First-principles data

Crystal, Space group, System, Functional, Remark, Result
La3BeCrS7, P63, -, r2SCAN, -, total magnetic moment per atom 0.00 μB/atom
Pr2AgSi3, P6/mmm, -, r2SCAN, -, formation energy per atom -0.71 eV/atom
CdP4O11, P-1, -, r²SCAN+rVV10, -, K_0 32 GPa
Hf2Sn, Pnma, -, "r²SCAN, for the best-conducting or the mean polarisation", above a zero of ε1 at 0.61 eV that is too damped to count, energy of the first plasmon for the polarisation of highest conductivity or averaged over polarisations 17.29 eV
CsBiMnCl6, P312, -, r²SCAN+U+rVV10, -, formation energy per atom -1.58 eV/atom
Y3InO6, Ia-3, -, r2SCAN, -, high-frequency relative permittivity 3.87; lowest Γ-point optical vibrational wavenumber 105 1/cm; highest optical phonon frequency for q → 0 including the nonanalytic term 612 1/cm; lowest polar transverse optical phonon frequency ω_TO 302 1/cm; birefringence Δn at zero frequency 0
RbKTe (103), P4/nmm, -, r²SCAN+rVV10, -, surface energy 0.29 J/m^2
TlGdMo2O8, Pbcn, -, r²SCAN+U, -, ρ 5.82 g/cc; formation energy with respect to competing phases -25 meV per atom
ordered YTe0.25Se0.75, P63/mmc, -, r2SCAN, -, atomic volume 25.2 Å³ per atom
InAl2F9, P-3c1, -, r2SCAN, -, K_0 37 GPa
pyrite-type magnesium ditelluride, -, -, r2SCAN, -, K_0 41 GPa
rock-salt zirconium monoarsenide, -, -, r2SCAN, -, logarithmic average phonon frequency ω_log in r2SCAN 12.5 meV; r2SCAN London penetration depth λ_L in the clean limit 45 nm; clean-limit coherence length (r2SCAN) 72 nm; relative width of the superconducting gap distribution on the Fermi surface (r2SCAN functional) 68 %; twice the first moment of the Eliashberg function α²F(ω) in r2SCAN 196 meV²
Ca4ZnO5, R-3m, temperature: 300, r2SCAN, -, "largest principal value of the r2SCAN BTE lattice thermal conductivity tensor at 300 K 3.52 W/mK; isotope-pure κ_ph at T = 300 K, averaged over directions (BTE, r2SCAN) 2.87 W/mK; four-phonon scattering fraction for heat-carrying modes at 300 K from the Boltzmann transport equation with r2SCAN 24.0 %; phonon mean free path at 50% cumulative lattice thermal conductivity at 300 K (BTE, r2SCAN) 2.1 nm; κ_lat along the a axis at 300 K from the phonon Boltzmann equation in r2SCAN 3.52 W/mK; lattice contribution to the thermal conductivity along b at 300 K (Boltzmann transport, r2SCAN meta-GGA) 3.52 W/mK"
Y2Ge, Cmcm, spin-orbit: if heavy, r²SCAN with the coupling to phonons, -, "Sommerfeld coefficient γ (r2SCAN, SOC-corrected where applicable) 2.01 mJ/(mol K²)"
CaLaFeTaO6, Pc, -, r²SCAN+U, -, ρ 6.75 g/cc; formation energy with respect to competing phases -3 meV per atom
CaZn7O8, P3m1, -, r2SCAN, -, "κ_lat along the a axis at 300 K from the phonon Boltzmann equation in r2SCAN 12.16 W/mK; lattice contribution to the thermal conductivity along b at 300 K (Boltzmann transport, r2SCAN meta-GGA) 12.16 W/mK; κ_L along c at 300 K (r2SCAN-BTE) 13.64 W/mK; phonon mean free path at 50% cumulative lattice thermal conductivity at 300 K (BTE, r2SCAN) 36.9 nm; isotope-pure κ_ph at T = 300 K, averaged over directions (BTE, r2SCAN) 13.30 W/mK; four-phonon scattering fraction for heat-carrying modes at 300 K from the Boltzmann transport equation with r2SCAN 10.6 %"
Hf2NiAs, P21/m, -, "r²SCAN+rVV10, with independent particles", -, film extinction coefficient at 193 nm 2.18; film refractive index at 193 nm 2.12
Tb2Co3Ge5, Ibam, -, r2SCAN, -, mean interband contribution to Im ε between 800 and 2500 nm 28.1; mean absorption cross section per unit volume of a small sphere in water at wavelengths from 700 to 1350 nm 6.1 μm² per μm³; mean absorption cross section per unit volume of a small sphere in water at wavelengths from 400 to 700 nm 11.7 μm² per μm³
Hf3SnO8, P2, -, a fit to the RPA's screening (on r²SCAN's bands), -, inverse screening radius 1.46 Å⁻¹
RbHg2In4, Cmmm, -, r²SCAN+rVV10, -, theoretical energy band gap 0.00 eV
CaSnF6, Fm-3m, -, r2SCAN, -, theoretical energy band gap 6.65 eV
MgFeCo (110), Imma, -, r2SCAN, -, work function φ 3.83 eV
TaSe, R-3m, -, G0W0 from r²SCAN, -, G0W0 band narrowing at the Fermi level (r2SCAN starting point) -5 %; occupied band width W_occ (G0W0 starting from r²SCAN) 7.24 eV; quasiparticle renormalization factor Z at E_F from G₀W₀ on top of r²SCAN 0.687
Li4Co3Fe(PO4)4, Pm, -, r²SCAN+U, -, ρ 3.72 g/cc; formation energy with respect to competing phases 1 meV per atom